Simulation summary

Crystal & Symmetry & System & Functional & Result \\
\hline
SnV$_{2}$O$_{5}$ & Pmmn, no. 59 & - & r2SCAN+U+rVV10 & E$_{f}$ -2.2 eV atom⁻¹ \\
Sr$_{7}$Sn(BO$_{3}$)$_{6}$ & R$\bar{3}$, no. 148 & (10$\bar{1}$1) surface plane & r2SCAN & specific surface energy 1.0 J/m2 \\
Hf$_{6}$Ge & P2$_{1}$/c, no. 14 & - & r2SCAN & volume per atom 21 Å³ per atom \\
Mg$_{2}$IrO$_{4}$ & P2/m, no. 10 & - & r2SCAN & volume per atom 10 Å³ per atom \\
YFeCuGe$_{2}$ & P2$_{1}$/m, no. 11 & double counting: fixed, bands: r2scan, kelvin: 600 & r2SCAN+DMFT at 600 K with a fixed double counting, paramagnetic & E$_{g}$ (DMFT, paramagnetic) 0.0 eV; maximum single-axis long-lived local moment of the paramagnetic phase from DMFT 0.82 μ_B; largest DMFT instantaneous on-site magnetic moment (z component) 1.91 μ_B \\
La$_{3}$CuO$_{5}$ & P2$_{1}$/c, no. 14 & - & r2SCAN & density 5.55 g/cm3; energy relative to the most stable decomposition products 11 meV/atom; cohesive energy 6.48 eV atom⁻¹ \\
LaFe4Ga8 & I4/mmm & - & r2SCAN & maximum on-site magnetic moment 2.41 μ_B; magnetic polarization J 0.00 T; unsigned degree of spin polarisation at E$_{F}$ 0.00 %; lowest energy among non-FM spin configurations, referenced to FM -16 meV per magnetic atom \\
Cu$_{4}$OSe & Cmc2$_{1}$, no. 36 & - & r2SCAN+rVV10 & density 6.49 g/cm3; cohesive energy 3.90 eV atom⁻¹ \\